DFT results

Crystal	Symmetry	Case	observed	Functional	Result
B2 cesium chloride	-	(111)-plane biaxial strain: -0.75%	unstrained CsCl (Pm-3m): electronic permittivity = 2.63 (290 K)	PBEsol	lowest q = 0 optical phonon frequency ν_opt (minus sign if imaginary) 90.46 cm^-1; ⟨ε_∞⟩ 2.991
ZrCoAs	F-43m	-	-	PBE	lowest q = 0 optical phonon frequency ν_opt (minus sign if imaginary) 213.8 cm^-1
Li2F	P-3m1	constrained to the Ag2F lattice	-	PBE+SOC	lowest q = 0 optical phonon frequency ν_opt (minus sign if imaginary) 113.0 cm^-1
Mg3AsH3	Pm-3m	-	-	LDA	lowest q = 0 optical phonon frequency ν_opt (minus sign if imaginary) -265.4 cm^-1
purple plague (AuAl2)	-	+0.75% strain applied along the [001] axis	-	PBE	lowest q = 0 optical phonon frequency ν_opt (minus sign if imaginary) 218.0 cm^-1
Cd6S3Se2Te	Cm	-	-	Stillinger-Weber (force field)	lowest q = 0 optical phonon frequency ν_opt (minus sign if imaginary) 59.03 cm^-1
TaMo	Cmmm	-	-	PBEsol	lowest q = 0 optical phonon frequency ν_opt (minus sign if imaginary) 172.8 cm^-1
MoAg	Pmma	-	-	PBEsol	lowest q = 0 optical phonon frequency ν_opt (minus sign if imaginary) -107.3 cm^-1
calcium fluoride	Fm-3m	+0.75% strain applied along the [110] axis	-	r2SCAN	lowest q = 0 optical phonon frequency ν_opt (minus sign if imaginary) 264.1 cm^-1
Sc2InN3	P4/mmm	+4.5% [001] uniaxial strain, lateral dimensions fixed	-	PBEsol	lowest q = 0 optical phonon frequency ν_opt (minus sign if imaginary) 86.81 cm^-1
ScAl3O6	R3	+2.4% strain applied along the [0001] axis	-	rigid-ion Morse (force field)	lowest q = 0 optical phonon frequency ν_opt (minus sign if imaginary) 221.3 cm^-1
bulk Janus 3R-MoSSe	-	-3% biaxial strain in (0001), no Poisson relaxation	-	PBE+D3(BJ)	lowest q = 0 optical phonon frequency ν_opt (minus sign if imaginary) 210.3 cm^-1
Ru2GeSi	P2_1	(001)-plane biaxial strain: +0.5%	-	PBEsol	lowest q = 0 optical phonon frequency ν_opt (minus sign if imaginary) 135.3 cm^-1
InSbSeTe2	-	atomically thin sheet, constrained to the BiSbSeTe2 lattice	-	MACE-MPA-0 (machine-learned potential)	lowest q = 0 optical phonon frequency ν_opt (minus sign if imaginary) -28.93 cm^-1
Cd2InVO6	C2/m	-	-	MACE-MPA-0 (machine-learned potential)	lowest q = 0 optical phonon frequency ν_opt (minus sign if imaginary) 46.46 cm^-1
FeSi-type ruthenium monosilicide	P2_13	(001)-plane biaxial strain: -1.5%	-	PBEsol	lowest q = 0 optical phonon frequency ν_opt (minus sign if imaginary) 164.2 cm^-1